DFT results

Q: What does DFT-r2SCAN give for Ge replacing In in ZnInGaO4 (R3m)?
A: The Q_Bader(Ge), q = +1 is 2.47 e.

Q: What does DFT-HSE06 give for W-site Ge in free-standing 2H-WSe2 single layer (remark: such sites, shapes and spins missed their lab check)?
A: The q_Bader(Ge), charge state -1 is 1.04 e, the net spin polarization N_↑ − N_↓ in the -2 charge state is 0.0 μ_B, the shortest Ge–Se interatomic distance at charge -2 is 2.54 Å and the q_Bader(Ge), charge state -2 is 1.08 e.